Computed values

[r2SCAN] amorphous InGaZnO4 (cooled at 3 K/ps), O atom (bonded to 1 In, 1 Ga and 2 Zn; 2.88 Å from the defect) at an O vacancy (charge +2; the missing O was bonded to 1 In, 1 Ga and 2 Zn; nearest metals Zn at 2.1 Å, Zn at 2.3 Å, In at 2.5 Å, Zn at 3.0 Å and Ga at 3.1 Å) (remark: such values missed their lab check; a learned potential made the glass; includes a lasting rearrangement of the glass; the sign means little, as η is near 1): NQCC C_Q for ¹⁷O = -1.91 MHz, η (EFG) = 0.93